Calculated properties

Within DFT (PBEsol), the (100) facet of Sr2Fe2OSe2F2 in I4/mmm (slab thickness = 8.0 Å) is found to have a specific surface energy of 0.72 J/m2. A neutral vacancy on the Sc sublattice (site 1 of 2) in Sc2S in P63mc (supercell size: 24 atoms, chemical potential limit: Sc-rich) was studied in DFT (r2SCAN), where its defect formation enthalpy ΔHf equals 1.92 eV.